Simulation summary

formula, symmetry, system, method, remark, result, experimental value
Nb2GaAlCa2O10, "C2, No. 5", -, PBEsol, -, formation enthalpy -2.82 eV/atom, -
Ta3Ti3N4, P4mm, -, PBEsol, -, lowest Γ-point phonon frequency excluding acoustic modes (imaginary reported as negative) 68.48 cm^-1; basal-plane ρ_e-ph at room temperature 27.49 uOhm cm; c-axis ρ_e-ph at room temperature 232.0 uOhm cm; dimensionless electron–phonon coupling λ_el-ph 0.523; mean free path l_e of conduction electrons at room temperature 3.301 nm, -
PtCuTi, "P6_3/mmc, No. 194", -, PBEsol, -, product of resistivity and electron mean free path along the c direction 6.342 10⁻¹⁶ Ω m², -
AlIn2N3, "P-3m1, No. 164", -2.4% biaxial (0001) strain at constant perpendicular cell length, r2SCAN, -, mean nearest-neighbour distance 2.167 Å; min. In–1NN distance 2.250 Å; longest In–X distance (X = first-shell neighbor) 2.279 Å, -
Ga2Al2P3Sb, R3m, +2.25% shear strain between [0001] and [1-100], PBEsol, without LO-TO splitting, top zone-centre optical mode 434 cm^-1, -
K2VBr3F, Immm, on the lattice of K2VCl3F, optB88-vdW, doubtful: the gap is so narrow that the bands may be crossed or inverted, calculated band gap E_g 0.11 eV, -
HgMg2O3, "Cmcm, No. 63", -, PBEsol, -, bulk modulus B 143 GPa, -
GeSiN2O, Cm, -, DD-r2SCANH, -, calculated min. direct gap 6.975 eV, -
Ti2HfN2, "Immm, No. 71", -, LDA, -, formation enthalpy -2.11 eV/atom, -
Lu2S2Te, "Immm, No. 71", -, r2SCAN, -, lattice parameter along the a axis 4.079 Å; cell length b 5.255 Å; lattice parameter c 13.14 Å; crystal density 6.387 g/cm3; mean nearest-neighbour distance 2.731 Å, -
BiY4La4Sb3, "I4mm, No. 107", -, PBEsol, -, formation enthalpy -0.86 eV/atom, -
AgCaSbO4, I-4, -, HISS, doubtful: it relaxed to a cell whose proportions differ from the given one's by over 8%, CBM effective mass 0.51 m_e, -
Ru2ZrSi, "Fm-3m, No. 225", -2% uniaxial strain parallel to [001], evGW0@r2SCAN, -, calculated band gap E_g 0.49 eV, -
Nb4Hf2CN5, "P3m1, No. 156", -, PBEsol, -, N(E) within ~0.4 eV of E_F 0.376 states/eV per atom; Hill-averaged shear modulus G_H 160.9 GPa; VRH Young's modulus 410.7 GPa; elastic stiffness constant C11 503.8 GPa; elastic stiffness constant C12 179.3 GPa; elastic stiffness constant C13 232.0 GPa, -
Ir4TiSc3, "P4/mmm, No. 123", -, HSE06, doubtful: it includes the strain energy of another functional's geometry, formation enthalpy -1.16 eV/atom, -
CaRb2Br2I2, "I4/mmm, No. 139", -, HSE06, -, formation enthalpy -1.96 eV/atom, -
In3Nb5, "Cmmm, No. 65", -, HISS, -, N(E) within ~0.2 eV of E_F 0.430 states/eV per atom, -
In3CdBa, "I-4m2, No. 119", -, PBEsol, without LO-TO splitting, top zone-centre optical mode 163 cm^-1, -
TiAg2, P6/mmm, -, rSCAN, -, formation enthalpy 0.10 eV/atom, -
CdS, "P6_3mc, No. 186", -, PBEsol, -, lattice parameter along the a axis 4.120 Å; lattice parameter c 53.78 Å; crystal density 4.856 g/cm3; mean nearest-neighbour distance 2.522 Å; min. S–1NN distance 2.521 Å; longest S–X distance (X = first-shell neighbor) 2.523 Å, "CdS (hexagonal, P63mc): density = 4.83 g/cm³ (293 K)"
GaRu2Cr, "Fm-3m, No. 225", -, PBEsol, without LO-TO splitting, top zone-centre optical mode 241 cm^-1, -
WMoSeS3, "Cm, No. 8", -, PET-OMAD-S+D3(BJ) (machine-learned potential), -, atomic volume 17.0 Å³/atom, -
rock-salt AlP, Fm-3m, -, LDA, -, N(E) within ~0.2 eV of E_F 0.330 states/eV per atom; average Fermi velocity 6.705 10⁵ m/s; E − E_ZB 218.9 meV per atom, -
Ni2AuSi, "I4/mcm, No. 140", -, PBEsol, -, basal-plane ρ_e-ph at room temperature 23.05 uOhm cm; c-axis ρ_e-ph at room temperature 14.97 uOhm cm; dimensionless electron–phonon coupling λ_el-ph 0.317; mean free path l_e of conduction electrons at room temperature 5.875 nm, -
Mo2Ti2GeSi, "P4mm, No. 99", -, r2SCAN, -, crystal density 6.849 g/cm3; mean nearest-neighbour distance 2.577 Å; lattice parameter along the a axis 3.660 Å; lattice parameter c 7.028 Å; mean Mo-site bond distance (CN = 8) 2.634 Å, -
GaAuNi2, "P4/mmm, No. 123", (001)-plane biaxial strain: -1.2%, PET-OMat-S (machine-learned potential), -, energy relative to the unstrained structure 2.139 meV per atom; average in-plane stress (tensile positive) -2.209 GPa, -
ZnPdCa, "Imma, No. 74", -, r2SCAN+rVV10+SOC, -, atomic volume 18.6 Å³/atom, -
LaTeI, "P4/nmm, No. 129", -, HSE06, -, atomic volume 34.4 Å³/atom, -
3R-NbS2, R3m, "+1% biaxial strain in the (0001) plane, other dimensions held", GFN1-xTB (tight binding), doubtful: it relaxed to a cell whose proportions differ from the given one's by over 8%, lowest Γ-point phonon frequency excluding acoustic modes (imaginary reported as negative) 148.8 cm^-1, -
SnLiAs, "R-3m, No. 166", -, r2SCAN, -, formation enthalpy -0.43 eV/atom, -
PbB2SO2F2, "Cm, No. 8", -, LDA, -, atomic volume 11.8 Å³/atom, -
Al9WNbHf, "Fmm2, No. 42", -, PET-OMAD-S (machine-learned potential), -, bulk modulus B 121 GPa, -